{"formula": "ZnTe", "case": "(10-10) surface slab, roughly 7 Å in thickness, outermost Te sites occupied by O", "xc": "PBEsol", "calculated band-gap energy [eV]": 1.07}
{"formula": "AgPdAl2", "sg": "Fm-3m", "case": "(110) surface, 6.6 Å film", "xc": "r²SCAN", "calculated band-gap energy [eV]": 0.00}
{"formula": "Sn2GeTe3Se3", "case": "nanosheet", "xc": "PBE+D3(BJ)", "calculated band-gap energy [eV]": 0.00}
{"formula": "orthorhombic Hf3Zr2N5", "sg": "Immm", "xc": "LDA", "calculated band-gap energy [eV]": 0.00}
{"formula": "In2Ga2N3As", "sg": "Cm", "xc": "LAK", "calculated band-gap energy [eV]": 0.00}
{"formula": "monoclinic MgCd3Hg2Zn2Te8", "sg": "C2", "xc": "HSE06@PBE", "calculated band-gap energy [eV]": 1.21}
{"formula": "orthorhombic GeSiO4", "sg": "Pmn2_1", "xc": "GW (G0W0 from PBE)", "calculated band-gap energy [eV]": 5.38}
{"formula": "HfSiSe", "sg": "P4/nmm", "case": "(100) surface, 8.9 Å film", "xc": "revPBE", "calculated band-gap energy [eV]": 0.00}
{"formula": "rock-salt AgCl", "case": "(001) surface plane, 10.9 Å thick", "xc": "WC", "calculated band-gap energy [eV]": 0.97, "experiment": "bulk AgCl (Fm-3m): band gap 3.2 eV (298 K)"}
{"formula": "Pb5Se3Te2", "sg": "C2/m", "case": "(100) surface, 12.9 Å film", "xc": "HSE06", "calculated band-gap energy [eV]": 1.10}
{"formula": "Na2Mg2SbAs", "sg": "Pmma", "xc": "PBEsol", "calculated band-gap energy [eV]": 1.00}
{"formula": "rhombohedral BAlAsSb", "sg": "R3m", "case": "(11-20) surface plane, 3.9 Å thick", "xc": "r²SCAN", "calculated band-gap energy [eV]": 1.54}
{"formula": "tetragonal Cu2AlGaS4", "sg": "I-4", "xc": "HSE06", "calculated band-gap energy [eV]": 2.64}
{"formula": "InS", "sg": "P63/mmc", "case": "sheet, 2 layers", "xc": "r²SCAN+D4", "calculated band-gap energy [eV]": 1.83, "experiment": "bulk InS (orthorhombic, Pnnm): band gap 1.9 eV"}
{"formula": "HfSi2GeO8", "sg": "P-1", "xc": "PBE0", "calculated band-gap energy [eV]": 5.08}
{"formula": "tetragonal HfO2", "xc": "HSE06@PBE", "calculated band-gap energy [eV]": 6.54, "experiment": "HfO2 (monoclinic, P21/c): band gap 6.0 eV (approximate)"}